Simulation summary

Crystal  Case  Functional  Remark  Result
gas-phase reaction Co(mmp)2 → Co(mmp) + mmp  mmp: 1-methoxy-2-methyl-2-propoxo  ωB97M-V//PBE0-D3(BJ)  not checked against measurements; a ground state's spin is unsure; spin-contaminated  ΔH_diss(298 K) of the bond 449.5 kJ/mol; free energy change ΔG for the reaction at 298 K, 1 bar 386 kJ/mol; free energy change ΔG for the reaction at 500 K, 1 bar 341 kJ/mol; free energy change ΔG for the reaction at 700 K, 1 bar 296 kJ/mol
gas-phase reaction PH2(SMe) → PH2 + SMe  -  ωB97M(2)//PBE0-D3(BJ)  not checked against measurements  ΔH_diss(298 K) of the bond 270.3 kJ/mol